{"compound": "LaSnSe", "space_group": "I4/mmm", "system": "neutral native Sn interstitial (Sn_i), 30-atom cell", "method": "MVS", "density of states within about 0.4 eV of the Fermi level [states/eV per atom]": 0.211}
{"compound": "Hf2VCN2", "space_group": "P3m1", "system": "Ta substitutional on Hf (Ta_Hf) (next to 6 N), 1 in 8", "method": "HSE", "remark": "doubtful: the cells may differ in a second way, such as a distortion that only some of them made, so their differences needn't come from the stated change", "density of states within about 0.4 eV of the Fermi level [states/eV per atom]": 0.267}
{"compound": "Zr4IrGa", "space_group": "I422", "system": "neutral interstitial B (B_i), 24-atom cell", "method": "SG4", "density of states within about 0.4 eV of the Fermi level [states/eV per atom]": 1.020}
{"compound": "MgPtCu4", "space_group": "F-43m", "system": "Ag substitutional on Mg (Ag_Mg), 1 in 4", "method": "r²SCAN", "density of states within about 0.4 eV of the Fermi level [states/eV per atom]": 0.335}
{"compound": "RuSnPb", "space_group": "Ima2", "method": "r²SCAN", "density of states within about 0.4 eV of the Fermi level [states/eV per atom]": 0.712, "shear modulus (Hill average) [GPa]": 55.14, "Young's modulus (Hill average) [GPa]": 142.6, "energy of mixing from RuSn2 and RuPb2 in the I4/mcm structure [meV/atom]": 19.18, "Poisson's ratio (Hill average)": 0.293, "longitudinal speed of sound in a polycrystal [km/s]": 4.058}
{"compound": "Pd5HgSe", "space_group": "P4/mmm", "system": "neutral Pd vacancy (12-fold site), 28-atom cell", "method": "r²SCAN-L", "density of states within about 0.4 eV of the Fermi level [states/eV per atom]": 0.418}
{"compound": "Nb3Mn7FeIn", "space_group": "P3m1", "system": "Sc substituting for Nb (next to 3 In, 12 Mn and 1 Nb), 1 in 9", "method": "r²SCAN", "density of states within about 0.4 eV of the Fermi level [states/eV per atom]": 1.157}
{"compound": "Ta2V3Sn", "space_group": "P63/mmc", "system": "Ga substitutional on Sn (Ga_Sn), 25% Ga", "method": "r²SCAN", "density of states within about 0.4 eV of the Fermi level [states/eV per atom]": 1.085}
{"compound": "UFe3B2", "space_group": "P6/mmm", "system": "neutral Fe vacancy, 36-atom cell", "method": "HSE", "density of states within about 0.4 eV of the Fermi level [states/eV per atom]": 0.242}
{"compound": "SrCuNiP2", "space_group": "I-4m2", "system": "Ag substituting for Ni, 1 in 5", "method": "r²SCAN+rVV10", "density of states within about 0.4 eV of the Fermi level [states/eV per atom]": 0.267}
{"compound": "MgY2Sc", "space_group": "P4mm", "system": "neutral Mg on the Sc site (Mg_Sc), 32-atom cell", "method": "r²SCAN", "density of states within about 0.4 eV of the Fermi level [states/eV per atom]": 1.305}
{"compound": "Sr6AgIn", "space_group": "C2/m", "system": "neutral interstitial H (H_i), 32-atom cell", "method": "r²SCAN+D3(BJ)", "density of states within about 0.4 eV of the Fermi level [states/eV per atom]": 0.883}